| crystal | system | theory | remark | result |
|---|---|---|---|---|
| Si(100)-(2×1), with one NH2 and one H on each dimer, and every NH2 on the same side of the row | surface Si atom (bonded to H and 2 Si, and to O of the adsorbate; 1.6 Å below the adsorbate-free surface's top heavy atom) beside reacted H2O2 (split into H2O (with no bond to the surface) and O (on Si)), coverage 0.85 per nm² | r2SCAN on r2SCAN+rVV10 geometries | other products may be lower | Bader charge of Si (ground state) 1.47 e; Bader charge of Si (with the core hole, counting its charge) 0.49 e |
| low quartz (SiO2) | B at the Si position neighboring a H interstitial (B(Si)–H(i)), charge 0 | r2SCAN meta-GGA | - | Bader charge of Si (one atom 3.1 Å from the defect's centre) 3.23 e; Bader charge of O (one atom 3.3 Å from the defect's centre) -1.62 e; Bader charge of Si (one atom 3.5 Å from the defect's centre) 3.23 e; Bader charge of O (one atom 3.5 Å from the defect's centre) -1.62 e; Bader charge of O (one atom 3.7 Å from the defect's centre) -1.62 e; Bader charge of O (one atom 3.9 Å from the defect's centre) -1.62 e |
| beta-Si3N4 | N vacancy (V(N)), charge -3, on the N site with 3 Si at 1.73 to 1.74 Å | r2SCAN meta-GGA | the vacancy's electrons may be shared out unevenly | Bader charge of Si (one atom 3.2 Å from the defect's centre) 3.07 e; Bader charge of Si (mean over 2 atoms 3.3 Å from the defect's centre) 3.07 e |